First-principles data

As₂Na₂Th in P3̄m1, neutral thorium vacancy (VTh), 45-atom simulation cell by r2SCAN → mean outward NN displacement Δr around the defect 0.097 angstrom, largest atomic shift in the host crystal 0.131 angstrom
V2Ru3Ir3 in P-6m2, neutral V-on-Ru antisite, 24-atom cell by r2SCAN → mean outward NN displacement Δr around the defect 0.016 angstrom, largest atomic shift in the host crystal 0.239 angstrom